First-principles data

FeCo$_3$Ni$_2$Zn$_2$N$_2$ in Fmmm by PET-OMat-S (machine-learned potential) (remark: doubtful: the cell and its end members may not have kept one structure) -> energy of mixing ΔE$_{mix}$ (reference states: Fe$_2$NiZnN and Co$_2$NiZnN, both in space group P4/mmm) 1.811 meV per atom